Calculated properties

formula, symmetry, case, method, remark, result
PdAg, "P-6m2, no. 187", "neutral N_i center, 36-atom supercell, Pd-rich conditions", r2SCAN+SOC, -, formation energy 2.03 eV
Hf6Si2P, P-62m, "(10-10) surface, 6.2 Å film", SOGGA, doubtful: it includes the strain energy of another functional's geometry, γ_surf 2.56 J/m^2
UTcC2, "Pnma, no. 62", "(001) facet, thickness t = 11.0 Å", r²SCAN, -, γ_surf 2.71 J/m^2
Ca4RhAu3, R-3m, "neutral Rh-on-Au antisite (14-fold site), 32-atom cell, from the pure elements", WC, doubtful: it includes the strain energy of another functional's geometry, formation energy 0.84 eV
Ti4V2C3N3, "P3m1, no. 156", "O_N center (site 2 of 3), x_O = 16.7%", r²SCAN, -, lattice parameter along the a axis 2.984 Å; lattice parameter c 14.70 Å; average nearest-neighbor distance at the 6-coordinate dopant site 2.198 Å; ΔV_atom/V_atom 0.317 %
TiMnCrO6, P312, -, EV93, not the ground state, magnetic moment per atom 0.56 μB/atom
Mg2AgInS4, "Cm, no. 8", "neutral V_S center (next to 1 Ag, 2 In and 1 Mg), 32-atom host supercell, chemical potentials taken from the elemental phases", r²SCAN, -, formation energy 2.79 eV
SmPt2Ge2, "P4/nmm, no. 129", -, HSE06, -, magnetic moment per atom 1.14 μB/atom
CoNi, "P-6m2, no. 187", "(11-20) facet, thickness t = 4.9 Å", BEEF-vdW, -, γ_surf 2.42 J/m^2
PdAs2O6, "P-31m, no. 162", "(11-20) facet, thickness t = 4.9 Å", r²SCAN, -, ionization energy 7.64 eV
PtNi4, "I4/m, no. 87", "(110) facet, thickness t = 4.0 Å", GGA-PBEsol, -, magnetic moment per atom 0.68 μB/atom
WSn3S4Se4, "R3m, no. 160", -, r²SCAN, -, DOS within ~0.4 eV of E_F 0.400 states/eV per atom
ordered Mg0.4Cd0.6S0.4Se0.6, "Cm, no. 8", "(010) facet, thickness t = 8.4 Å", GGA-PBEsol, -, EA 4.04 eV
PuTe, "Fm-3m, no. 225", "(110) facet, thickness t = 4.3 Å", LDA, doubtful: it includes the strain energy of another functional's geometry, γ_surf 0.98 J/m^2
ZnBr2, -, "neutral Zn_Br center in a sheet, 36-atom simulation cell", r2SCAN+D3(BJ)-ATM, doubtful, EA 4.39 eV
MnSe, P63mc, "(10-10) surface, 14.3 Å film", PBEsol+U, not the ground state; doubtful: it includes the strain energy of another functional's geometry, γ_surf 0.43 J/m^2
MnFe3CoNi, "P4mm, no. 99", "(110) facet, thickness t = 5.2 Å", HSE06, -, DOS within ~0.2 eV of E_F 0.233 states/eV per atom; spin polarization near the Fermi level -15.45 %; maximum site-projected spin moment 4.018 μB
LaScZnIn, "P4_2/mmc, no. 131", -, PET-OMat-S (machine-learned potential), -, cell volume per atom 25.5 A^3/atom
Sn2Si5, C2/m, "Bi substituting for Si (site 2 of 5), 1 in 30", r²SCAN, -, energy of substitution 0.71 eV
Pd3PtNi4Sn8, I4mm, -, vdW-DF2, -, DOS within ~0.4 eV of E_F 0.486 states/eV per atom
WCo3Al2, "P4/mmm, no. 123", -, optB88-vdW, -, DOS within ~0.2 eV of E_F 0.466 states/eV per atom
MgGa2SnN4, "I-42m, no. 121", "Ge_Sn center, on 1 of 4 sublattice sites", GGA-PBEsol, -, energy of substitution -0.96 eV
Hf3NbCN2, I4mm, "(100) surface, 9.0 Å film", HSE06, -, DOS within ~0.2 eV of E_F 0.377 states/eV per atom
Si5C, P2/m, "B substituting for C, 1 in 4", r²SCAN, -, lattice parameter along the a axis 6.309 Å; unit-cell parameter b 3.552 Å; lattice parameter c 8.926 Å; mean shortest interatomic distance from the doping site 1.676 Å; ΔV_atom/V_atom 0.956 %
K2MgH4, "I4/mmm, no. 139", "(001) facet, thickness t = 6.7 Å", r²SCAN, -, EA 0.34 eV
Sc2Pd3Au4, C2/m, "(100) surface, 8.6 Å film", BLYP, -, workfunction 3.03 eV
Sb2Te5, "C2/m, no. 12", "nanosheet, 1 layer thick", HSE06+D3(BJ), -, calculated band gap 1.33 eV
HfZr2In, "P4/mmm, no. 123", -, GGA-PBEsol, -, cell volume per atom 21.2 A^3/atom
barite (BaSO4), -, "(001) facet, thickness t = 7.1 Å", r2SCAN+D3(BJ)-ATM, -, EA 0.91 eV
LuSn2, -, "(001) film, about 8 Å thick, with Sc for the outermost Lu", GGA-PBEsol, -, workfunction 4.07 eV
CuGa2AsS2, "I-4m2, no. 119", "In_Ga center, on 1 of 10 sublattice sites", r²SCAN, -, calculated energy separation between the highest filled and lowest empty states 0.382 eV
ordered Cs0.5K0.5AcCl4, "Imma, no. 74", -, PET-MAD-S 1.6 (machine-learned potential), -, polycrystalline transverse sound velocity 1.535 km/s; Debye temperature Θ_D from the average sound velocity 160.4 K